Relaxed structures from a DFT study of In on Si's site near the interface of amorphous SiO2 on amorphous InGaZnO4 (model 2)

They can include metastable forms and reference structures, such as a clean host or a free molecule. Learned potentials proposed many of the starting structures, and made any amorphous part.

A periodic cell (Ga20In21O150Si34Zn20, net moment 1 μB), relaxed in HSE06:
245
Lattice="11 0 0 0 11 0 0 0 26.7144" pbc="T T T"
O 6.961 1.45 0.11
In 8.371 5.759 0.099
O 3.519 9.037 0.118
In 10.993 9.02 0.066
Zn 9.018 1.137 0.186
Zn 10.709 3.51 0.598
O 7.213 3.943 0.555
O 6.695 6.899 0.75
Zn 5.886 0.155 0.92
O 6.782 9.464 0.912
O 9.737 10.53 0.964
Ga 2.546 10.509 1.077
Zn 2.684 7.549 1.221
O 9.75 7.811 1.304
O 9.51 2.381 1.739
Zn 2.34 2.545 1.713
O 3.971 6.233 1.725
O 1.462 9.162 1.797
O 4.239 10.998 1.767
O 0.995 4.048 2.011
O 1.64 0.83 2.134
O 9.065 5.312 2.071
In 8.484 9.196 2.238
Zn 10.708 6.539 2.348
Zn 10.554 0.711 2.4
In 7.896 3.403 2.566
In 5.732 6.63 2.607
O 1.496 6.816 2.933
O 3.491 3.302 3
In 2.837 5.231 3.181
O 6.612 1.963 3.329
O 7.469 7.601 3.448
Ga 4.573 10.206 3.424
O 8.919 10.758 3.511
O 6.755 5.039 3.643
Ga 1.655 8.563 3.614
O 3.549 8.705 3.717
In 0.064 3.556 3.787
Ga 8.497 5.95 3.808
O 6.358 10.13 3.774
Zn 4.821 2.343 3.974
Zn 1.916 0.773 4.225
O 0.139 1.581 4.189
O 9.141 4.02 4.346
Ga 7.356 0.621 4.389
O 10.067 6.7 4.402
O 3.88 0.568 4.454
O 4.437 6.204 4.461
O 0.942 9.952 4.615
O 1.539 4.612 5.031
Zn 10.085 0.019 5.098
Zn 6.909 8.633 5.123
Ga 5.76 5.098 5.326
Ga 3.716 7.654 5.481
O 8.634 1.284 5.603
O 4.606 3.583 5.579
O 1.795 7.723 5.563
Ga 2.778 3.543 6.008
O 5.037 8.93 5.976
In 0.259 6.29 6.069
O 8.347 9.494 6.12
O 6.192 0.908 6.179
O 2.324 1.749 6.153
O 6.671 6.701 6.158
In 8.998 3.186 6.337
O 7.063 4.208 6.418
In 4.349 10.986 6.442
Ga 1.123 9.421 6.468
O 10.969 10.888 6.881
O 9.581 5.241 7.013
O 3.933 6.643 7.121
Zn 7.867 0.342 7.237
Zn 6.128 2.641 7.203
O 2.723 9.861 7.236
Ga 0.866 1.424 7.288
O 10.859 2.942 7.279
Ga 7.79 5.772 7.317
Zn 5.562 7.669 7.503
O 10.964 8.318 7.583
Ga 9.156 8.833 7.586
O 2.742 4.008 7.771
O 8.012 2.231 8.085
Ga 2.897 5.774 8.323
O 1.041 6.077 8.269
O 8.472 7.309 8.367
O 4.465 0.607 8.5
Zn 10.962 4.431 8.487
Zn 3.306 2.393 8.731
O 8.415 10.105 8.769
O 5.388 3.083 8.925
O 1.63 1.313 8.953
O 5.46 8.736 9.02
O 7.008 5.442 9.056
In 3.603 9.713 9.116
Ga 0.658 7.726 9.369
O 2.551 7.861 9.694
Ga 8.55 2.688 9.76
O 9.405 4.416 9.945
Ga 5.552 4.642 9.862
O 3.836 5.516 9.945
Ga 8.62 6.168 9.868
Zn 9.825 10.69 10.029
O 9.984 1.598 10.082
In 7.07 9.07 10.216
In 5.247 1.38 10.357
Ga 0.753 2.053 10.367
O 0.229 9.352 10.372
O 1.162 3.869 10.516
O 3.591 2.578 10.691
O 10.49 6.806 10.662
O 3.524 10.614 10.986
O 7.295 2.179 11.054
O 7.901 7.292 11.139
Ga 3.584 7.133 11.173
O 6.096 10.667 11.277
Ga 2.879 4.112 11.384
Zn 10.777 4.948 11.391
O 8.67 9.925 11.518
O 5.682 4.743 11.688
In 1.639 10.143 11.704
O 5.273 7.782 11.782
O 0.942 1.087 11.881
In 9.65 8.223 12.166
O 2.681 5.865 12.273
O 2.809 8.463 12.414
In 7.596 0.526 12.453
In 4.585 9.657 12.583
Zn 6.744 3.417 12.664
In 6.693 6.382 12.683
O 2.959 3.418 13.131
O 7.987 4.783 13.146
O 10.72 3.258 13.336
O 0.075 4.712 13.251
Zn 1.652 7.24 13.395
O 6.141 1.808 13.501
O 0.328 8.781 13.48
In 1.48 1.969 13.641
O 8.431 7.499 13.77
O 2.117 10.754 13.778
O 8.912 0.67 13.917
In 3.399 5.031 14.249
O 5.51 10.457 14.182
O 5.202 6.189 14.315
In 9.304 4.216 14.618
Si 1.028 9.864 14.568
Si 5.564 0.958 14.779
O 4.104 1.526 15.217
O 2.222 6.532 15.167
O 0.013 10.935 15.169
Si 8.262 7.99 15.317
Si 9.395 10.963 15.253
O 8.887 9.45 15.449
O 1.76 2.706 15.487
O 7.91 3.121 15.59
Si 5.336 7.169 15.626
O 6.665 8.025 15.567
O 4.112 8.22 15.679
O 1.606 8.99 15.778
O 6.477 1.038 16.114
Si 3.188 2.486 16.12
Si 2.616 7.802 16.139
O 3.98 3.993 16.17
O 10.292 4.89 16.233
O 8.852 7.021 16.436
O 9.045 0.828 16.545
Si 7.81 1.877 16.569
O 5.209 6.201 16.908
Si 9.519 5.795 17.279
Si 4.726 4.769 17.447
O 3.042 1.997 17.624
O 2.575 7.579 17.716
O 5.953 3.945 17.995
O 7.856 2.334 18.128
O 8.351 5.017 18.101
O 0.692 0.865 18.443
O 10.502 6.449 18.379
Si 7.442 3.8 18.625
O 3.658 4.927 18.624
Si 1.962 1.848 18.8
O 1.381 3.269 19.291
Si 2.638 7.985 19.283
O 9.872 9.829 19.345
O 3.041 9.527 19.513
Si 10.837 0.126 19.616
O 2.884 1.161 19.943
Si 10.912 6.68 19.91
O 1.225 7.611 19.938
O 3.736 7.099 20.046
Si 3.848 5.5 20.137
O 7.411 3.818 20.238
O 9.909 1.212 20.398
Si 2.572 10.697 20.538
O 0.177 5.236 20.616
Si 1.295 4.065 20.699
O 5.304 5.244 20.698
O 9.798 7.549 20.702
Si 9.329 9.087 20.722
O 0.977 10.594 20.65
O 2.71 4.788 21.023
O 7.732 9.133 21.033
Si 6.492 4.44 21.404
Si 9.38 0.699 21.846
O 1.034 2.932 21.821
O 9.84 10.107 21.924
O 7.763 0.621 21.97
O 3.214 10.612 21.986
O 5.81 3.255 22.261
O 7.303 5.473 22.309
O 5.661 9.936 22.338
Si 7.251 10.087 22.278
O 10.028 1.645 22.972
Si 4.408 10.651 23.042
Si 0.476 2.336 23.202
O 9.599 5.028 23.433
O 8.749 7.432 23.396
O 4.889 1.119 23.49
Si 5.289 2.662 23.641
Si 8.229 5.901 23.551
O 7.843 9.785 23.765
O 1.381 1.259 24.024
O 3.929 3.391 24.191
O 0.486 3.536 24.262
O 0.923 6.046 24.283
Si 8.851 8.684 24.412
O 3.877 9.895 24.351
Si 10.764 4.938 24.518
O 6.45 2.892 24.757
O 3.224 7.338 24.782
O 10.301 9.151 24.855
O 7.532 5.651 24.954
Si 2.054 6.39 25.382
O 5.581 8.318 25.449
Si 4 8.648 25.351
Si 1.208 1.281 25.648
Si 3.447 3.543 25.719
O 8.153 8.196 25.819
O 2.744 4.979 25.919
O 10.221 4.941 26.063
O 10.787 1.833 26.178
O 1.545 10.823 26.243
O 2.371 2.381 26.254
Si 6.349 2.92 26.373
O 1.317 7.165 26.588
Si 6.724 8.239 26.554
O 4.742 3.187 26.669

A periodic cell (Ga20In21O150Si34Zn20, net moment 1 μB), relaxed in HSE06:
245
Lattice="11 0 0 0 11 0 0 0 26.7144" pbc="T T T"
O 6.946 1.431 0.129
In 8.343 5.723 0.077
In 10.991 9.038 0.083
O 3.521 9.057 0.128
Zn 9.006 1.15 0.202
O 7.208 3.922 0.548
Zn 10.701 3.52 0.615
O 6.695 6.884 0.741
Zn 5.879 0.128 0.938
O 6.798 9.454 0.916
O 9.736 10.552 0.977
Ga 2.542 10.527 1.098
Zn 2.682 7.567 1.231
O 9.765 7.851 1.343
O 9.499 2.394 1.745
Zn 2.332 2.566 1.731
O 3.975 6.251 1.715
O 4.231 0.019 1.789
O 1.462 9.178 1.809
O 0.985 4.069 2.023
O 9.058 5.329 2.062
O 1.635 0.851 2.15
Zn 10.716 6.547 2.343
In 8.495 9.23 2.263
Zn 10.555 0.742 2.419
In 7.9 3.422 2.589
In 5.737 6.645 2.603
O 1.504 6.832 2.932
O 3.499 3.331 2.992
In 2.853 5.258 3.194
O 6.61 2.003 3.37
O 7.471 7.627 3.45
Ga 4.572 10.246 3.455
O 8.93 10.804 3.528
O 6.765 5.062 3.643
Ga 1.65 8.582 3.628
O 3.549 8.74 3.715
In 0.085 3.604 3.82
Ga 8.502 5.974 3.807
O 6.367 10.176 3.761
Zn 4.812 2.383 4.004
O 0.153 1.628 4.209
Zn 1.922 0.813 4.253
Ga 7.362 0.657 4.418
O 9.156 4.047 4.362
O 4.454 6.245 4.429
O 10.079 6.703 4.404
O 3.88 0.601 4.49
O 0.942 9.993 4.613
Zn 10.094 0.077 5.122
O 1.551 4.646 5.058
Zn 6.901 8.668 5.111
Ga 5.757 5.132 5.329
Ga 3.725 7.699 5.458
O 1.8 7.761 5.538
O 8.639 1.33 5.629
O 4.59 3.64 5.582
O 5.046 8.982 5.963
Ga 2.78 3.603 6.079
In 0.248 6.34 6.102
O 6.665 6.712 6.148
O 8.329 9.545 6.096
O 6.192 0.94 6.214
O 2.346 1.8 6.198
In 9.031 3.229 6.373
O 7.067 4.218 6.401
In 4.345 0.026 6.49
Ga 1.119 9.464 6.459
O 10.997 10.942 6.895
O 9.575 5.279 7.048
O 3.961 6.675 7.048
Zn 6.167 2.672 7.229
Zn 7.881 0.378 7.266
Ga 0.894 1.467 7.342
O 10.889 2.991 7.328
Ga 7.776 5.778 7.32
O 2.724 9.868 7.25
Zn 5.57 7.713 7.489
O 10.905 8.309 7.452
Ga 9.095 8.836 7.561
O 2.788 4.084 7.836
O 8.051 2.263 8.111
O 1.062 6.097 8.175
Ga 2.946 5.901 8.336
O 8.343 7.355 8.34
O 4.468 0.584 8.557
Zn 0.038 4.458 8.581
Zn 3.343 2.468 8.806
O 8.395 10.11 8.764
O 5.402 3.073 8.948
O 1.683 1.391 8.993
O 5.461 8.724 9.039
O 7.148 5.308 9.066
In 3.585 9.688 9.151
Ga 0.652 7.78 9.254
O 2.563 7.766 9.581
Ga 8.629 2.695 9.782
O 4.043 5.674 9.832
Ga 8.72 6.18 9.828
Ga 5.612 4.655 9.866
O 9.51 4.396 10.028
O 0.445 9.514 10.046
Zn 9.846 10.609 10.012
O 10.012 1.536 10.101
In 7.072 9.018 10.255
In 5.331 1.358 10.359
Ga 0.76 1.993 10.438
O 10.406 6.961 10.377
O 1.189 3.819 10.629
O 3.688 2.548 10.774
O 3.485 10.499 11.04
O 7.374 2.149 11.067
Ga 3.602 7.077 11.141
O 7.864 7.197 11.129
O 6.105 10.644 11.285
O 8.743 9.786 11.505
Ga 2.869 3.941 11.551
O 5.726 4.717 11.7
Zn 10.748 4.71 11.676
In 1.563 10.044 11.709
O 5.216 7.836 11.854
O 0.971 1.032 11.963
O 2.852 5.699 12.232
In 9.612 7.959 12.26
O 2.652 8.252 12.348
In 7.638 0.417 12.43
Zn 6.876 3.424 12.62
In 6.621 6.418 12.682
In 4.392 9.633 12.735
O 10.648 6.2 13.03
O 10.66 3.39 13.157
O 2.854 3.365 13.319
O 7.931 4.872 13.256
Zn 1.398 7.024 13.251
O 0.26 8.995 13.301
O 6.218 1.84 13.479
In 1.161 2.08 13.7
O 8.091 7.724 13.775
O 2.341 10.539 13.773
O 8.797 0.535 14.019
In 3.508 5.064 14.221
O 5.571 10.479 14.177
In 9.621 4.664 14.36
O 5.277 6.222 14.407
Si 1.082 9.834 14.473
Si 5.632 0.994 14.739
O 0.091 10.98 15.044
O 2.203 6.461 15.093
O 4.189 1.516 15.254
Si 9.478 10.873 15.28
Si 8.185 8.009 15.36
O 1.677 2.464 15.585
O 8.26 3.15 15.567
O 9.022 9.355 15.61
Si 5.322 7.185 15.737
O 4.062 8.203 15.664
O 1.467 8.871 15.702
O 6.656 8.043 15.906
O 6.622 1.197 16.033
Si 3.162 2.405 16.102
Si 2.546 7.74 16.055
O 3.88 3.965 16.153
O 8.917 6.81 16.154
O 10.116 4.58 16.334
O 9.168 0.761 16.591
Si 7.992 1.851 16.58
O 5.097 6.164 16.967
Si 9.415 5.704 17.245
Si 4.642 4.698 17.439
O 3.088 1.965 17.638
O 2.509 7.52 17.64
O 5.897 3.838 17.899
O 7.987 2.431 18.079
O 8.164 5.119 18.089
O 10.408 6.399 18.304
O 0.708 0.817 18.439
Si 7.359 3.82 18.597
O 3.63 4.818 18.663
Si 1.984 1.8 18.791
Si 2.58 7.938 19.2
O 1.386 3.214 19.287
O 9.859 9.803 19.332
O 2.988 9.477 19.447
Si 10.841 0.087 19.609
Si 10.852 6.63 19.839
O 1.163 7.56 19.847
O 2.887 1.102 19.945
O 3.677 7.062 19.977
Si 3.798 5.472 20.143
O 7.31 3.796 20.2
O 9.915 1.176 20.393
O 0.122 5.183 20.532
Si 2.562 10.63 20.513
O 9.753 7.505 20.647
O 0.967 10.542 20.648
Si 1.258 4.03 20.677
O 5.252 5.26 20.735
Si 9.311 9.053 20.705
O 2.648 4.788 21.036
O 7.718 9.108 21.028
Si 6.451 4.443 21.407
Si 9.385 0.661 21.843
O 0.996 2.912 21.812
O 9.833 10.063 21.912
O 7.767 0.593 21.96
O 3.216 10.508 21.954
O 5.793 3.262 22.276
O 7.323 5.461 22.267
Si 7.253 10.062 22.282
O 5.665 9.914 22.35
O 10.025 1.605 22.974
Si 4.393 10.622 23.025
Si 0.464 2.318 23.206
O 4.837 1.113 23.431
O 9.608 5.023 23.419
O 8.755 7.42 23.386
Si 8.232 5.888 23.529
Si 5.26 2.643 23.642
O 7.851 9.767 23.767
O 1.375 1.254 24.035
O 3.912 3.381 24.201
O 0.477 3.527 24.255
O 0.924 6.041 24.294
Si 8.858 8.665 24.414
O 3.872 9.894 24.354
Si 10.763 4.932 24.516
O 6.422 2.837 24.762
O 3.224 7.342 24.801
O 7.519 5.624 24.92
O 10.304 9.137 24.864
Si 2.05 6.394 25.398
Si 4 8.655 25.364
O 5.583 8.327 25.459
Si 1.197 1.287 25.66
Si 3.436 3.543 25.731
O 8.158 8.162 25.815
O 2.739 4.981 25.93
O 10.208 4.935 26.057
O 10.776 1.845 26.183
O 2.357 2.388 26.266
O 1.536 10.832 26.261
Si 6.333 2.894 26.381
O 1.311 7.17 26.599
Si 6.732 8.231 26.557
O 4.732 3.183 26.678

A periodic cell (Ga40In41O300Si69Zn40, charge +1), relaxed in HSE06:
490
Lattice="11 11 0 -11 11 0 0 0 26.7144" pbc="T T T"
In -2.65 5.709 0.042
In 0.011 9.042 0.06
O -7.486 9.057 0.137
O 3.541 9.068 0.11
O 6.96 12.425 0.108
In -2.671 16.71 0.056
In -0.022 20.05 0.076
Zn -1.99 12.158 0.201
Zn 9.009 12.157 0.199
O -4.058 12.429 0.156
O -3.767 3.909 0.521
Zn -0.291 3.519 0.617
Zn -0.288 14.526 0.592
O -3.806 14.925 0.565
O -4.286 6.869 0.741
O 6.694 6.881 0.738
O -4.182 9.441 0.895
O 6.796 9.446 0.921
Zn -5.13 11.099 0.927
Zn 5.875 11.114 0.873
O -1.243 10.559 0.965
O 9.731 10.564 0.987
Ga -8.469 10.53 1.109
Ga 2.566 10.536 1.077
Zn 2.702 7.575 1.209
Zn 2.668 18.578 1.234
O -1.211 7.858 1.334
O -1.225 18.878 1.359
O 3.981 6.258 1.724
O -1.488 13.412 1.743
Zn 2.358 13.594 1.69
O 3.978 17.283 1.739
O -1.49 2.402 1.762
Zn 2.324 2.567 1.753
O 1.487 9.188 1.79
O -6.776 11.014 1.794
O 4.255 11.025 1.776
O 1.463 20.178 1.833
O 0.98 4.08 2.038
O 1.001 15.09 1.998
O -1.948 5.336 2.061
O 1.666 11.874 2.123
O -1.939 16.346 2.051
In -2.485 9.229 2.239
O -9.374 11.849 2.178
Zn -0.274 6.539 2.326
In 8.495 9.25 2.269
Zn -0.273 17.558 2.325
Zn -0.452 0.751 2.439
Zn -0.414 11.749 2.381
In -3.093 3.439 2.576
In -5.251 6.66 2.603
In 5.745 6.659 2.604
In -3.098 14.434 2.585
O 1.508 6.84 2.924
O -7.526 14.335 3.035
O 3.489 14.342 3.005
O 1.498 17.843 2.975
In 2.855 5.272 3.198
In 2.857 16.276 3.2
O -3.525 7.638 3.448
Ga 4.602 10.256 3.441
O -4.394 13.025 3.375
O 6.629 13.031 3.391
O 7.473 7.647 3.455
Ga -6.455 10.258 3.468
O -2.09 10.807 3.506
O 8.947 10.819 3.547
O -4.24 5.074 3.646
Ga 1.668 8.592 3.602
O 3.57 8.755 3.708
O -4.222 16.084 3.659
Ga 1.639 19.598 3.654
In 0.083 3.612 3.834
Ga -2.494 5.986 3.805
O -7.474 8.758 3.782
O -4.663 10.182 3.773
O 6.392 10.192 3.789
In 0.081 14.598 3.773
Ga -2.489 16.999 3.79
Zn -6.182 13.405 4.02
Zn 4.82 13.389 3.993
O 0.153 1.64 4.249
Zn 1.941 11.821 4.213
O 0.161 12.626 4.174
Zn -9.087 11.826 4.275
O -1.832 15.062 4.345
O -1.844 4.063 4.389
O 4.47 6.26 4.439
O -0.917 6.704 4.412
Ga -3.644 11.659 4.395
Ga 7.386 11.681 4.421
O -0.924 17.733 4.408
O -7.135 11.624 4.502
O 3.901 11.608 4.478
O 4.429 17.251 4.475
O 0.947 10.006 4.572
O 0.937 20.989 4.674
O 1.55 4.665 5.08
Zn -4.118 8.68 5.102
Zn 6.933 8.682 5.132
Zn -0.907 11.091 5.076
O 1.531 15.656 5.057
Zn 10.1 11.07 5.159
Ga 5.756 16.128 5.324
Ga -5.226 16.163 5.344
Ga 3.733 7.721 5.448
Ga -7.281 7.698 5.516
O 1.808 7.779 5.519
O -2.364 12.338 5.599
O 4.592 14.638 5.581
O -6.39 14.662 5.609
O 1.788 18.759 5.62
O 8.646 12.336 5.663
O -5.962 8.989 6.008
O 5.06 8.995 5.965
Ga 2.778 14.6 6.039
Ga 2.794 3.634 6.098
In 0.264 6.351 6.097
O -4.356 6.72 6.136
O 8.398 9.524 6.115
O -2.698 9.562 6.086
In 0.269 17.316 6.07
O 6.689 6.754 6.192
O -4.811 11.966 6.212
O -8.65 12.833 6.237
O 2.337 12.807 6.156
O 6.199 11.951 6.251
In -1.979 14.238 6.333
In -1.978 3.25 6.395
O -3.948 4.226 6.426
Ga 1.112 9.475 6.411
O -3.915 15.256 6.42
In 4.356 11.024 6.477
In -6.653 11.056 6.491
Ga 1.129 20.483 6.528
O -0.016 10.946 6.854
O 0.009 21.979 6.95
O 3.952 6.698 7.045
O -1.388 16.294 7.022
O -1.455 5.332 7.121
O 2.71 9.88 7.217
Zn -3.113 11.397 7.238
Zn -4.842 13.699 7.228
O 3.957 17.706 7.16
Ga -3.266 5.803 7.328
O -8.263 9.905 7.292
Zn 7.877 11.392 7.284
Ga 0.882 12.472 7.286
Zn 6.164 13.677 7.282
O -0.121 13.997 7.279
Ga -3.189 16.807 7.333
Ga 0.889 1.527 7.366
O -0.124 3.051 7.381
O -0.106 8.316 7.405
Zn -5.398 7.739 7.513
Zn 5.545 7.732 7.505
Ga -1.906 8.845 7.532
O -0.032 19.387 7.643
Ga -1.855 19.856 7.606
O 2.782 15.081 7.802
O 2.811 4.108 7.86
O -2.949 13.289 8.08
O 8.036 13.296 8.135
O 1.073 6.121 8.17
Ga 2.955 5.924 8.346
O 1.059 17.124 8.308
O -2.785 7.441 8.352
Ga 2.93 16.85 8.376
O -2.511 18.332 8.393
O 4.42 11.613 8.546
Zn 0.014 15.462 8.514
Zn -0.064 4.56 8.62
O -6.511 11.627 8.562
O -2.541 10.153 8.74
O 8.382 10.121 8.777
Zn -7.64 13.496 8.821
Zn 3.334 13.46 8.758
O 1.656 12.415 8.939
O 5.426 8.788 9.029
O -9.326 12.439 9.035
O -5.58 14.081 8.968
O 5.425 14.058 9.032
O -3.91 5.36 9.075
O -5.516 8.733 9.085
In 3.509 9.719 9.135
O -3.897 16.396 9.072
Ga 0.667 7.826 9.213
In -7.351 9.733 9.153
Ga 0.678 18.779 9.402
O 2.576 7.781 9.599
O 2.592 18.846 9.678
Ga -2.421 2.738 9.813
O 4.081 5.724 9.825
Ga -2.309 6.215 9.825
Ga -2.399 13.706 9.757
Ga 5.623 15.644 9.929
Ga -5.396 15.657 9.889
Ga -2.343 17.185 9.882
O -1.01 1.591 10.046
O 0.557 9.589 9.98
Zn -1.068 10.645 9.963
Zn 9.846 10.686 9.981
O -1.535 15.442 9.974
O 3.897 16.51 10.002
O -1.551 4.435 10.128
O -0.993 12.588 10.089
O -0.69 7.113 10.215
In -3.802 9.003 10.173
In 7.008 9.077 10.267
Ga 0.706 2.104 10.417
In 5.164 12.318 10.433
In -5.692 12.381 10.406
Ga 0.767 13.066 10.379
O 0.325 20.439 10.364
O 1.157 14.902 10.545
O 3.579 13.599 10.737
O -0.491 17.871 10.709
O 1.069 3.893 10.779
O -7.319 13.649 10.797
O 3.518 10.578 11.031
O -7.436 10.684 11.012
O -3.644 13.152 11.039
Ga 3.675 7.101 11.145
O -3.083 18.308 11.146
O -3.131 7.173 11.184
O 7.402 13.184 11.156
Ga 3.584 18.157 11.185
O -4.805 10.617 11.257
O 6.082 10.677 11.343
Ga 2.857 15.143 11.403
O -2.185 9.788 11.465
O 8.698 9.952 11.47
Zn -0.239 15.959 11.457
Ga 2.786 3.983 11.596
In 1.585 10.104 11.714
O -5.187 15.713 11.71
O -5.754 7.758 11.816
O 5.322 7.835 11.831
In -9.335 10.275 11.753
O 5.876 15.765 11.755
Zn -0.369 4.704 11.925
O 0.977 12.097 11.88
O 0.83 1.179 11.974
O 2.95 5.737 12.249
In -1.333 7.982 12.238
In -1.398 19.257 12.205
O 2.677 16.909 12.282
O 2.753 8.347 12.366
O -8.212 8.53 12.38
In -3.25 11.462 12.364
In -6.363 9.649 12.538
In 7.618 11.493 12.49
In 4.487 9.626 12.689
Zn -4.132 14.372 12.703
Zn 6.853 14.403 12.702
In -4.252 17.352 12.696
In -4.333 6.425 12.777
O -0.201 6.359 12.824
Zn 1.487 7.078 13.234
O 2.985 14.478 13.15
O -2.897 15.764 13.157
O 0.299 9.125 13.272
O -0.22 14.334 13.32
O 0.125 15.793 13.313
O 2.656 3.427 13.355
O -4.828 12.721 13.416
Zn 1.653 18.292 13.364
O -0.6 3.434 13.544
O 6.174 12.803 13.494
O 0.263 19.723 13.486
O -2.956 4.633 13.638
In 1.527 12.98 13.62
In 1.093 2.046 13.81
O -2.865 7.603 13.781
O -9.041 10.777 13.82
O 2.226 10.808 13.788
O -1.955 11.826 13.813
O -2.629 18.541 13.783
O -5.561 10.404 14.194
O 8.336 10.772 14.19
In 3.509 5.051 14.252
O 5.335 6.142 14.35
O 5.372 10.499 14.268
In 3.359 16.092 14.282
O -5.805 6.246 14.4
Si 1.055 9.941 14.493
Si -1.783 3.953 14.564
Si 0.897 20.85 14.574
Si -5.453 11.926 14.713
In -1.652 15.149 14.693
Si 5.532 12.011 14.776
O 2.245 6.494 15.068
O 10.773 10.883 15.07
O -6.896 12.551 15.145
O 2.162 17.588 15.146
O 0.06 10.975 15.2
Si -1.556 11.068 15.164
O 4.098 12.641 15.194
O -2.438 2.642 15.278
Si -2.844 8.134 15.315
O -2.22 9.6 15.268
Si -2.697 18.728 15.401
Si 9.23 10.522 15.463
O 1.704 13.699 15.477
O 4.15 8.193 15.55
O 1.593 8.937 15.62
O -3.19 14.159 15.6
O 1.63 2.475 15.677
Si 5.373 7.14 15.656
Si -5.715 7.223 15.728
O 6.735 7.955 15.748
O -6.955 8.257 15.724
O -1.218 4.876 15.787
O -4.381 8.076 15.81
O 1.505 20.022 15.806
O -1.804 19.965 15.896
Si 2.635 7.784 15.994
O -4.53 11.984 16.039
O 6.464 12.278 16.082
Si -7.85 13.402 16.114
Si 3.128 13.518 16.117
Si 2.537 18.842 16.149
O 3.889 3.952 16.163
O 3.856 15.059 16.18
O -2.222 17.417 16.181
O -2.009 7.251 16.361
O -0.62 15.49 16.415
O -1.941 11.918 16.454
Si 7.953 12.757 16.492
Si -3.249 12.869 16.532
O 8.856 11.443 16.721
O 5.094 6.172 16.909
Si -1.636 5.834 17.03
O -5.888 6.225 16.985
Si -1.457 16.491 17.315
Si 4.654 4.721 17.441
Si 4.641 15.768 17.461
O 2.618 7.578 17.576
O -7.868 12.917 17.637
O 3.018 12.991 17.61
O 2.502 18.552 17.713
O -2.886 5.189 17.838
O 8.042 13.544 17.893
O 5.881 14.865 17.863
O -5.084 14.935 17.961
O -0.501 6.128 18.14
O -3.274 13.215 18.12
O -2.612 15.833 18.235
O -0.58 17.416 18.313
O 0.731 0.797 18.444
O 0.671 11.83 18.408
Si -3.616 3.891 18.464
O 3.608 4.864 18.635
Si -3.641 14.678 18.658
O 3.63 15.86 18.683
Si -8.984 12.776 18.79
Si 1.935 12.811 18.783
Si 2.582 7.943 19.148
O 1.413 3.194 19.267
O -1.169 9.796 19.253
O 1.36 14.23 19.284
Si 2.572 18.946 19.283
O -1.111 20.793 19.345
O 2.978 9.479 19.429
O -8.005 9.48 19.518
Si -0.188 11.072 19.564
Si 10.853 11.088 19.622
Si -0.154 6.55 19.672
O 1.117 7.536 19.663
O 2.854 12.105 19.916
Si -0.161 17.635 19.855
O 1.147 18.574 19.906
O 3.63 7.07 19.993
O -8.088 12.104 19.96
O -3.631 3.89 20.074
Si 3.791 5.481 20.132
O 3.661 18.058 20.058
Si 3.794 16.466 20.184
O -3.733 14.688 20.263
O -1.091 1.176 20.388
O -1.299 7.44 20.412
O -1.105 12.145 20.373
O 0.14 5.169 20.483
Si 2.54 10.629 20.487
Si -1.718 8.995 20.596
O 0.945 10.521 20.598
Si -8.432 10.65 20.56
O 0.119 16.191 20.554
Si 1.271 4.015 20.655
O 5.253 5.269 20.706
O -10.027 10.58 20.688
Si 1.241 15.027 20.685
O 5.257 16.237 20.748
O -1.269 18.501 20.659
Si -1.689 20.055 20.709
O 2.659 4.768 21.025
O -3.305 9.038 20.974
O 7.715 9.126 21.019
O 2.646 15.754 21.056
Si 6.508 15.435 21.339
Si -4.576 15.434 21.412
O 1 2.908 21.803
O -1.184 9.978 21.83
Si -1.621 11.586 21.808
Si 9.389 11.665 21.844
O 0.963 13.891 21.799
O 9.828 10.065 21.919
O 3.197 10.517 21.93
O -3.237 11.523 21.929
O -7.791 10.543 22.005
O 7.771 11.605 21.968
O -3.618 5.441 22.214
Si -3.756 9.993 22.235
O 5.892 14.227 22.217
O -5.347 9.869 22.331
O 5.66 9.929 22.325
Si 7.249 10.074 22.275
O -5.267 14.301 22.317
O -3.693 16.465 22.252
O -0.96 1.607 22.973
Si -6.581 10.613 23.041
Si 4.383 10.634 22.993
O -0.972 12.51 22.956
Si 0.482 2.312 23.201
Si 0.436 13.281 23.186
O -1.364 4.968 23.41
O -2.175 7.372 23.365
O -6.099 12.09 23.449
O 4.825 12.13 23.39
O -1.408 16.035 23.404
O -2.261 18.428 23.381
Si -2.73 5.849 23.495
Si -2.786 16.895 23.511
Si 5.305 13.647 23.585
O -3.156 9.692 23.72
Si -5.748 13.635 23.67
O 7.834 9.77 23.766
O -9.62 12.242 24.045
O 1.38 12.249 24.02
O -7.117 14.328 24.234
O 3.969 14.415 24.155
O 0.418 14.495 24.233
O 0.522 3.517 24.261
O 0.937 6.037 24.291
O 3.88 9.9 24.33
O 0.924 17.012 24.296
Si -2.126 8.628 24.384
O -7.101 9.899 24.379
Si -2.151 19.671 24.407
Si -0.211 4.914 24.511
Si -0.256 15.918 24.497
O 6.453 13.819 24.726
O 3.238 7.34 24.796
O -4.589 13.847 24.791
O 3.202 18.352 24.803
O -3.466 5.596 24.879
O -0.699 9.14 24.853
O -3.498 16.627 24.906
O -0.704 20.146 24.859
Si 4.013 8.662 25.342
Si 2.063 6.393 25.391
O 5.596 8.337 25.448
Si -7.003 8.649 25.374
Si 2.044 17.383 25.397
O -5.426 8.294 25.472
Si 1.216 12.29 25.644
Si 1.186 1.285 25.666
Si 3.47 14.547 25.683
Si 3.423 3.53 25.758
O -2.837 8.121 25.787
O -2.834 19.162 25.818
O 2.744 4.98 25.94
O 2.763 15.977 25.91
O -0.808 15.928 26.042
O -0.775 4.929 26.052
O -0.236 1.848 26.183
O 1.555 10.833 26.245
O -0.198 12.841 26.196
O 2.389 13.392 26.225
O 2.337 2.383 26.302
O -9.485 10.83 26.28
Si 6.356 13.887 26.343
Si -4.682 13.888 26.406
Si -4.254 8.209 26.544
O 1.325 7.178 26.59
Si 6.738 8.227 26.553
O 4.758 14.184 26.641
O 1.304 18.149 26.61
O -6.283 14.172 26.711
